Calculated properties

Within RPBE on rescaled rev-vdW-DF2 geometries, subsurface interstitial O under the W(100) surface (1.2 O atoms/nm², most stable site 2.15 to 4.3 Å deep) (remark: the same calculation in rev-vdW-DF2 missed its lab check on pure metals) is found to have an absorption energy (μ_O = E(H$_{2}$O) − E(H$_{2}$), gas-phase references, exothermic negative) of 3.30 eV and a ΔE vs. O(ads) of 4.82 eV. An F atom (in F5W; bonded to W; 2.8 Å above the adsorbate-free surface's top heavy atom) of the adsorbed product of the step WF6 → WF5* + F* on clean ($\bar{1}$11) face of HfO$_{2}$ in the monoclinic phase (adsorbed at a surface density of 0.76 × 10¹⁴ per cm²) was studied in r2SCAN on r2SCAN+rVV10 geometries (remark: the product may have lower forms), where its ground-state Bader charge of F equals -0.58 e, its Bader charge on core-ionised F, counting the hole's positive charge equals 0.06 e and its screening electrons gained by the adsorbate with the core hole (Bader count, which overstates charge transfer) equals 0.39. A C atom (in C6H13O3V; bonded to H, O and 2 C) of the adsorbed product of the step O-VO(OiPr)2* + H → O-VO(OiPr)(OCMe2)* + H2 (earlier: VO(OiPr)3 binds at O-H and loses OiPr as iPrOH) on low-cristobalite SiO$_{2}$ (101) facet terminated by single silanols at 4.9/nm² (adsorbed at a surface density of 0.61 × 10¹⁴ per cm²) was studied in HSE06 ΔSCF on r2SCAN+rVV10 geometries (remark: its lab check passed, but had no case like this; the product may have lower forms), where its C 1s core-level binding energy (CLBE, from the surface's pre-adsorption vacuum level, aligned to one measured peak) equals 291.55 eV. Within r2SCAN+rVV10//rev-vdW-DF2, Rh(Me-amd)(CO)2 adsorbed on Rh(111) precovered with 11.4 Al per nm² (1.57 nm² cell, Me-amd: N,N'-dimethylacetamidinate) (remark: the same calculation in rev-vdW-DF2 missed its lab check on clean surfaces; the surface itself rearranges; the layer rearranges into a higher form than its reference, and a lower one may exist; an adsorbed state may be short-lived; it may split as it lands; a ligand is bound by another atom than usual; the layer has a lower arrangement that the search missed; the search may have missed a lower arrangement of the layer; the slab's lower magnetic state isn't used; it binds differently on the clean surface) is found to have an adsorption energy penalty vs. the clean surface (positive = weaker binding) of -0.07 eV. Au at an Ir site in a-Ir$_{45}$Ta$_{55}$ (averaged over sites) was studied in RPBE on r2SCAN geometries (remark: not checked against measurements; a learned potential made the glass; only 2 sites gave a value), where its E$_{sub}$ (vs. bulk Au and bulk Ir) equals 1.19 eV. Within PBEsol on HSE06 geometries, Sc replacing Hf in zircon-type hafnium silicate (charge +1, spin 1, about C1 symmetry, nucleus: Si with 4 O at 1.60 to 1.67 Å, 3.28 Å from the atom with the most spin) (remark: a lower, rearranged state exists; the isotropic part lacks core polarization) is found to have a ²⁹Si isotropic hyperfine coupling constant of 10.7 MHz and a ²⁹Si anisotropic hyperfine parameter b (with A∥ = a + 2b) of -0.25 MHz. Within ωB97M-V//ωB97X-D3(BJ), the gas-phase oxidative addition IrCl3 + HI → IrHCl3I (remark: this method missed its lab check on transition metals' reaction enthalpies; strong spin-orbit coupling is left out) is found to have a molar reaction enthalpy Δ$_{r}$H at T = 298 K of -61.1 kJ/mol, a free enthalpy of reaction Δ$_{r}$G at 100 °C and 1 bar of -8.4 kJ/mol, a free enthalpy of reaction Δ$_{r}$G at 200 °C and 1 bar of 5.9 kJ/mol, a free enthalpy of reaction Δ$_{r}$G at 300 °C and 1 bar of 20.1 kJ/mol and a free enthalpy of reaction Δ$_{r}$G at 400 °C and 1 bar of 34.1 kJ/mol. Within LC-ωPBE-D3(BJ)/SMD//B3LYP-D4, the aqueous cleavage of the Y-O bond of YCl2(H2O)-OY(OH)2(H2O) (a cluster model of Y2O3) by HF2⁻ (3 further explicit waters, etchant at 1 mol/L, a path on which the metal first binds the new group) (remark: this method missed its lab check; includes the metal's uptake of water; the metal may hold too few waters; forms with a further bridge, which can be much lower, were left out) is found to have a Gibbs free energy change from the separated reactants to the product complex at 25 °C of -128.8 kJ/mol.